Ba3SrSeTe3 (Amm2) by DFT (r2SCAN) (remark: doubtful) → conduction-band effective mass 0.39 mₑ